Computed values

KIrV₂O₈ [C2/m] was studied in DFT (r2SCAN), where its average net Bader charge per K atom equals 0.91 e, its average net Bader charge per Ir atom equals 2.26 e, its average net Bader charge per V atom equals 2.24 e and its average net Bader charge per O atom equals -0.96 e.